F on O's site in amorphous In-Ga-Zn oxide (In:Ga:Zn = 4:2:3), mean over sites
functional: HSE06 (relaxed in HSE06)
remark: a learned potential made the glass; not checked against measurements; the sites that gave a value needn't be typical
ΔE_rxn of O vacancy filling (½F2 reference, charge +2 → +1, EF = EC, negative when favored): -4.37 eV

one F atom replacing one O atom in a-InGaZnO4 at a reduced density of 5.53 g/cm³, on the oxygen site formerly bound to zinc at 1.82 Å, gallium at 1.90 Å and indium at 2.21 and 2.49 Å
functional: HSE06 hybrid DFT
remark: a learned potential made the glass; not checked against measurements; one site in one model
ΔE_rxn of O vacancy filling (½F2 reference, charge 0 → +1, EF = EC, negative when favored): -3.82 eV
ΔE_rxn of O vacancy filling (½F2 reference, charge +2 → +1, EF = EC, negative when favored): -4.23 eV

chlorine incorporated in place of oxygen in an amorphous oxide of In, Ga and Zn in the atomic ratio 3:1:1, on the site of a host O formerly bound to In (2.10 Å), In (2.18 Å), In (2.23 Å) and In (2.40 Å)
functional: HSE06 (relaxed in HSE06)
remark: a learned potential made the glass; not checked against measurements; one site in one model
ΔE_rxn of O vacancy filling (½Cl2 reference, charge 0 → +1, EF = EC, negative when favored): -2.52 eV
ΔE_rxn of O vacancy filling (½Cl2 reference, charge +2 → +1, EF = EC, negative when favored): -2.15 eV

F_O defect in a-In-Ga-O (In/Ga = 1/5), O site originally coordinated by three Ga at 1.91, 2.06 and 2.07 Å and one In at 2.33 Å
functional: HSE06 (relaxed in HSE06)
remark: a learned potential made the glass; not checked against measurements; one site in one model
ΔE_rxn of O vacancy filling (½F2 reference, charge 0 → +1, EF = EC, negative when favored): -4.35 eV
ΔE_rxn of O vacancy filling (½F2 reference, charge +2 → +1, EF = EC, negative when favored): -4.71 eV

nitrogen incorporated in place of oxygen in an amorphous oxide of In, Ga and Zn in the atomic ratio 1:4:1, averaged over 3 sites where the replaced O was coordinated by 1 In and 2 Ga
functional: HSE06 hybrid DFT
remark: a learned potential made the glass; not checked against measurements, and a related check on crystals missed
ΔE_rxn of O vacancy filling (½N2 reference, charge 0 → -1, EF = EC, negative when favored): -0.15 eV
ΔE_rxn of O vacancy filling (½N2 reference, charge +2 → -1, EF = EC, negative when favored): 0.00 eV

Cl_O defect in amorphous Ga2O3, on the site of a host O formerly bound to Ga (1.86 Å), Ga (1.94 Å), Ga (2.05 Å) and Ga (2.08 Å)
functional: HSE06 hybrid DFT
remark: a learned potential made the glass; not checked against measurements; one site in one model; includes a lasting rearrangement of the glass; a lower form of another sort isn't counted
ΔE_rxn of O vacancy filling (½Cl2 reference, charge 0 → +1, EF = EC, negative when favored): -0.45 eV
ΔE_rxn of O vacancy filling (½Cl2 reference, charge +2 → +1, EF = EC, negative when favored): -1.66 eV

F_O defect in a-Ga-Zn-O (Ga/Zn = 5/1), at the position of a host O atom formerly bound to Ga (1.83 Å), Ga (1.84 Å) and Ga (1.92 Å)
functional: HSE06 hybrid DFT
remark: a learned potential made the glass; not checked against measurements; one site in one model
ΔE_rxn of O vacancy filling (½F2 reference, charge 0 → +1, EF = EC, negative when favored): -2.43 eV
ΔE_rxn of O vacancy filling (½F2 reference, charge +2 → +1, EF = EC, negative when favored): -4.96 eV

N on O's site in amorphous In-Ga-Zn oxide (In:Ga:Zn = 2:3:1), at an O site originally bonded to Ga at 1.84 Å, Ga at 1.87 Å, In at 2.07 Å
functional: r2SCAN meta-GGA
remark: a learned potential made the glass; not checked against measurements, and a related check on crystals missed; one site in one model
ΔE_rxn of O vacancy filling (½N2 reference, charge 0 → -1, EF = EC, negative when favored): 0.51 eV
ΔE_rxn of O vacancy filling (½N2 reference, charge +2 → -1, EF = EC, negative when favored): -0.58 eV

F_O defect in a-In-Zn-O (In/Zn = 1/1), on the site of a host O formerly bound to In (2.08 Å), In (2.09 Å), In (2.26 Å) and In (2.33 Å)
functional: r2SCAN meta-GGA
remark: a learned potential made the glass; not checked against measurements; one site in one model
ΔE_rxn of O vacancy filling (½F2 reference, charge +2 → +1, EF = EC, negative when favored): -4.09 eV

N_O defect in a-In-Zn-O (In/Zn = 5/1), at the position of a host O atom formerly bound to In (2.04 Å), In (2.07 Å) and In (2.11 Å)
functional: HISS
remark: a learned potential made the glass; not checked against measurements, and a related check on crystals missed; one site in one model
ΔE_rxn of O vacancy filling (½N2 reference, charge 0 → -1, EF = EC, negative when favored): 1.19 eV
ΔE_rxn of O vacancy filling (½N2 reference, charge +2 → -1, EF = EC, negative when favored): 0.74 eV

Cl_O defect in a-In-Zn-O (In/Zn = 1/2), O site originally coordinated by two Zn at 1.96 and 2.03 Å and two In at 2.06 and 2.46 Å
functional: HISS
remark: a learned potential made the glass; not checked against measurements; one site in one model; a lower form of another sort isn't counted
ΔE_rxn of O vacancy filling (½Cl2 reference, charge 0 → +1, EF = EC, negative when favored): -1.34 eV
ΔE_rxn of O vacancy filling (½Cl2 reference, charge +2 → +1, EF = EC, negative when favored): -3.92 eV

F on O's site in amorphous In-Ga oxide (In:Ga = 1:1), at an O site originally bonded to Ga at 1.88 Å, Ga at 1.93 Å, In at 2.17 Å
functional: r2SCAN meta-GGA
remark: a learned potential made the glass; not checked against measurements; one site in one model; includes a lasting rearrangement of the glass
ΔE_rxn of O vacancy filling (½F2 reference, charge 0 → +1, EF = EC, negative when favored): -5.31 eV
ΔE_rxn of O vacancy filling (½F2 reference, charge +2 → +1, EF = EC, negative when favored): -4.17 eV

fluorine incorporated in place of oxygen in an amorphous oxide of In, Ga and Zn in the atomic ratio 1:3:6, on the site of a host O formerly bound to Zn (1.93 Å), Zn (1.98 Å), Zn (2.00 Å) and Zn (2.11 Å)
functional: HSE06 hybrid DFT
remark: a learned potential made the glass; not checked against measurements; one site in one model
ΔE_rxn of O vacancy filling (½F2 reference, charge 0 → +1, EF = EC, negative when favored): -4.21 eV
ΔE_rxn of O vacancy filling (½F2 reference, charge +2 → +1, EF = EC, negative when favored): -5.36 eV

nitrogen incorporated in place of oxygen in an amorphous oxide of In, Ga and Zn in the atomic ratio 3:2:1, O site originally coordinated by two Ga at 1.88 and 1.89 Å and two In at 2.25 and 2.29 Å
functional: HSE06 (relaxed in HSE06)
remark: a learned potential made the glass; not checked against measurements, and a related check on crystals missed; one site in one model
ΔE_rxn of O vacancy filling (½N2 reference, charge 0 → -1, EF = EC, negative when favored): 0.07 eV
ΔE_rxn of O vacancy filling (½N2 reference, charge +2 → -1, EF = EC, negative when favored): -0.40 eV

F on O's site in amorphous In-Ga-Zn oxide (In:Ga:Zn = 4:1:1), at an O site originally bonded to Zn at 1.96 Å, In at 2.09 Å, In at 2.14 Å, In at 2.20 Å
functional: HSE06 hybrid DFT
remark: a learned potential made the glass; not checked against measurements; one site in one model
ΔE_rxn of O vacancy filling (½F2 reference, charge 0 → +1, EF = EC, negative when favored): -4.70 eV
ΔE_rxn of O vacancy filling (½F2 reference, charge +2 → +1, EF = EC, negative when favored): -4.05 eV

N on O's site in amorphous In-Ga-Zn oxide (In:Ga:Zn = 2:1:2), mean over sites
functional: DD-PBE0
remark: a learned potential made the glass; not checked against measurements, and a related check on crystals missed
ΔE_rxn of O vacancy filling (½N2 reference, charge 0 → -1, EF = EC, negative when favored): 0.02 eV
ΔE_rxn of O vacancy filling (½N2 reference, charge +2 → -1, EF = EC, negative when favored): -0.53 eV